formula	symmetry	case	method	remark	result
amorphous In-Ga-Zn oxide (In:Ga:Zn = 1:1:4)	-	O atom (neighbours In at 2.15 Å (which has 6 O), In at 2.19 Å (6 O), In at 2.36 Å (6 O), Zn at 2.39 Å (5 O)), defect-free, quenched sample 4, 1 eV broadening, energy scale calibrated to ZnO's measured peak	r2SCAN with a full core hole	such values missed their lab check; a learned potential made the glass	onset of the O K-edge absorption (where the cross-section reaches 0.25 Mb) 531.33 eV; centroid of the O K-edge absorption (over 528 to 548 eV) 537.55 eV; peak energy of the O K-edge absorption (the only peak) 532.9 eV
cubic Al (aluminum)	Fm-3m, cubic	(111) intrinsic stacking fault, 2% biaxial compressive strain in the plane	LDA on r2SCAN geometries	not checked against measurements	fault energy 133 mJ/m²
CHNH$_2$* dissociation to CHNH* + H* on Si-terminated IrSi(011) (cell axes ordered b < a < c)	-	-	optB88-vdW//rev-vdW-DF2	not checked against measurements	reaction energy (each species adsorbed separately) -0.35 eV
one Sn atom on free-standing pristine monolayer 1H-MoTe2	-	-	RPBE on r2SCAN+rVV10 geometries	the same calculation in r2SCAN+rVV10 missed its lab check; the top is a crossing of two electronic states	energy relative to the free atom (at the transition state for passing through) 1.83 eV
quartz (silica)	P3$_2$21, trigonal	Cd$_{\mathrm{Si}}$ defect, minimum-energy configuration at every charge state	HSEsol	the supercell may bias an open shell's anisotropy; not checked against measurements	lowest principal value of the elastic dipole (positive if it expands the crystal) (charge -1, Fermi level at the valence band top) 0.5 eV; middle principal value of the elastic dipole (positive if it expands the crystal) (charge -1, Fermi level at the valence band top) 2.8 eV; highest principal value of the elastic dipole (positive if it expands the crystal) (charge -1, Fermi level at the valence band top) 10.5 eV
orthorhombic Pca2_1 ZrO$_2$:La (6.25% of cation sites) with compensating vacancies on 1.56% and additional uncompensated vacancies on 1.56% of the O sites	-	mechanically free, single SQS configuration Zr$_{30}$La$_2$O$_{62}$, uniform polarization flip, spacer layers turn polar and polar layers turn into spacers	r2SCAN+rVV10	-	mean travel of the anions relative to the cations 0.508 Å; effective charge of an anion over its travel -2.00 e
bare β-Si3N4(0001)	-	surface N atom (bonded to 2 Si, and to Al of the adsorbate; 0.4 Å below the adsorbate-free surface's top heavy atom; one of 3 alike) beside reacted AlMe3 (split into Al (on N) and 3 × CH3 (on Si)), coverage 0.67 per nm²	r2SCAN on r2SCAN+rVV10 geometries	the surface is metastable, as it has a lower form; other products may be lower	Bader charge of N (ground state) -2.30 e; Bader charge of N (with the core hole, counting its charge) -1.72 e
V–I pair (neutral atoms, isolated)	-	pair energy minus the sum of the isolated-atom energies, lowest state found	scalar-relativistic ωB97M-V	not checked against measurements	interaction energy (0.7 Å apart) 639.2 eV; interaction energy (0.8 Å apart) 403.4 eV; interaction energy (0.9 Å apart) 266.0 eV; interaction energy (1 Å apart) 177.4 eV; interaction energy (1.1 Å apart) 117.5 eV; interaction energy (1.2 Å apart) 77.57 eV
the gas-phase ion-pair formation e⁻ + As(OEt)2 → As(OEt)⁻ + OEt⁺ (rearranged) + e⁻	-	-	ωB97M-V//ωB97X-D3(BJ)	not checked against measurements	thermochemical threshold energy at 0 K 8.37 eV
clean (110) facet of Mo	-	Mo(C6H6)2 adsorbed on a full inhibitor layer of aniline (bound by aniline → C6H6N* + ½ H2; 2.6 per nm²), 1.54 nm² periodic slab model	optB88-vdW//r2SCAN+rVV10	not checked against measurements; a structure isn't fully relaxed	molecular adsorption energy (negative if bound) -0.71 eV
reaction N2* → 2 N* on Si-terminated HfSi(210) (axes b < c < a)	-	-	rev-vdW-DF2	not checked against measurements	reaction energy (each species adsorbed separately) -1.96 eV
Mn–As pair (neutral atoms, isolated)	-	spin treatment: unrestricted, state: lowest found	scalar-relativistic PBE0	unlike r2SCAN's	net number of unpaired spins (1.3 Å apart) 4; net number of unpaired spins (1.4 Å apart) 2; net number of unpaired spins (1.5 Å apart) 2; net number of unpaired spins (1.6 Å apart) 2
uncovered (111) face of copper	-	surface Cu atom (bonded to 9 Cu, and to S of the adsorbate; 0.1 Å above the adsorbate-free surface's top heavy atom) beside intact adsorbed BuSH, adsorbed at an areal density of 1.14/nm²	r2SCAN+rVV10	-	shortest bond length Cu-Cu 2.54 Å; longest bond length Cu-Cu 2.58 Å; bond length Cu-S (to the adsorbate) 2.33 Å
amorphous HfO$_2$ surface with an OH density of 6.7 nm⁻²	-	reaction O-H* + AsH3 → O-AsH2* + H2, 1.19 nm² periodic slab, gas held at 10 Pa	transition-state theory on ωB97M-V//r2SCAN+rVV10	r2SCAN+rVV10 missed its lab check on sticking probabilities; a lower path may exist; one patch of a glass that a learned potential made; with estimated vibrations	log10 of the net rate per site in s⁻¹, ignoring competing reactions (150 °C) -23.0; log10 of the net rate per site in s⁻¹, ignoring competing reactions (250 °C) -18.4; log10 of the net rate per site in s⁻¹, ignoring competing reactions (350 °C) -15.2; log10 of the net rate per site in s⁻¹, ignoring competing reactions (450 °C) -12.9
gas-phase reaction Sr(NEt2)2 → SrH(NEt2) + EtN=CHMe	-	-	CCSD(T)//PBE0-D3(BJ)	not checked against measurements	reaction enthalpy at 298 K 162.1 kJ/mol
hydrogen interstitial near the interface of nitrided SiO$_2$ on polar 4H-SiC surfaces	-	1.2 Å into the amorphous SiO2 from interface 2, the C face, (000-1), of 4H-SiC against nitrided SiO2, bonded to 1 N at charge +1, bonded to 1 O at charge -1	TASK	one site in one model; the H stays a proton, with its electrons on the stack's own atoms; its depth differs with its charge; the same calculation in HSE06 missed its lab check	transition level above valence band of 4H-SiC (+1/-1) 1.55 eV
bare Si0.5Ge0.5(100), with buckled dimers (p(2×2))	-	C atom (bonded to 3 F and C; one of 2 alike) of intact adsorbed hexafluoroacetylacetone (enol), coverage 0.82 per nm²	r2SCAN+rVV10	one random arrangement of the alloy	bond length C-F 1.35 Å; bond length C-C 1.52 Å; height above the adsorbate-free surface's top heavy atom 1.9 Å
bond-breaking step that turns adsorbed Sc(C$_2$H$_5$)I$_2$ into adsorbed Sc(C$_2$H$_4$)I$_2$ plus hydrogen adatom on Al/Sc-terminated Al$_3$Sc(111)	-	-	RPBE//rev-vdW-DF2	the barrier may be too low, as DFT didn't follow the whole path	activation barrier from the adsorbed reactant 0.81 eV
amorphous In-Ga-Zn oxide (In:Ga:Zn = 1:3:2)	-	O atom (neighbours In at 2.11 Å (which has 5 O), Ga at 2.12 Å (5 O), Zn at 2.18 Å (5 O), In at 2.24 Å (3 O); 2.36 Å from the defect) at an O vacancy holding one H (charge -1; as H on metal; the missing O was bonded to 2 In, 1 Ga and 1 Zn; nearest metals In at 2.0 Å, In at 2.2 Å, Ga at 2.2 Å, Zn at 2.3 Å and Ga at 3.5 Å)	LAK ΔSCF on r2SCAN geometries	not checked against measurements; a learned potential made the glass; metals trap two of the electrons, and in HSE06 such forms are almost never as stable as charge +1; without the cell's charged background, about 0.2 eV higher per unit of positive charge	core-level O 1s binding-energy shift (relative to its element's mean in the defect-free film) -1.11 eV
gaseous CI2⁻	-	doublet, anion of: diiodomethylene	ωB97X-D3(BJ)	-	Hirshfeld charge on the C atom -0.36 e; Hirshfeld charge on each I atom -0.32 e; Hirshfeld spin population on the C atom 0.83; Hirshfeld spin population on each I atom 0.09
HfCp2Cl2 adsorbed on hydroxylated monoclinic ZrO2(-111), with 4.5 bridging OH per nm²	-	coverage 0.75 per nm², reacted: split into HfC10H10Cl (on O) and Cl (on Zr), 1 Hf-Cl bond opened	r2SCAN+rVV10	not checked against measurements; other products may be lower	reactive adsorption energy from the gas (negative if exothermic) -1.87 eV
clean Co(0001) single-crystal surface	-	ordered monolayer of the carboxylic acid C12H24O2 (R-COOH → RCOO* + ½ H2, R = undecyl), molecular coverage 4.76 nm⁻², 1 per periodic cell	rev-vdW-DF2	this kind of calculation missed its lab check; such changes were mostly too negative	change in work function on coating -1.52 eV
alpha-alumina	R-3c, rhombohedral	Si$_{\mathrm{Al}}$-H$_{\mathrm{i}}$ associate, charge 0, C1 symmetry, local vibrational mode: the highest of 3, mainly a stretch of Si-H	HSE06 at r2SCAN's lattice	the structure may be metastable in r2SCAN	harmonic wavenumber 2782 cm-1
otherwise Cl-saturated Si(001)(2×1)	-	reaction H* + H* → H2(g) (recombinative desorption) at the two atoms of one dimer (Si-H and Si-H), 2.36 nm² simulation cell	transition-state theory on rev-vdW-DF2//r2SCAN+rVV10	r2SCAN+rVV10 missed its lab check on barriers	log10 of the rate constant of crossing the barrier in s⁻¹ (400 °C) -4.8; log10 of the rate constant of crossing the barrier in s⁻¹ (600 °C) -0.6; log10 of the rate constant of crossing the barrier in s⁻¹ (800 °C) 2.0; log10 of the rate constant of crossing the barrier in s⁻¹ (1000 °C) 3.8